First-principles data

monoclinic zirconia in P2₁/c, Ti_Zr–Ca_Zr center, -1 charge state, S = 1/2, symmetry close to C1 | HSE06 (remark: this charge is never the stable one) | combined contribution of all calcium atoms to the net spin magnetisation 0.01 electrons | combined contribution of all oxygen atoms to the net spin magnetisation 1.04 electrons | combined contribution of all titanium atoms to the net spin magnetisation -0.02 electrons | combined contribution of all zirconium atoms to the net spin magnetisation -0.03 electrons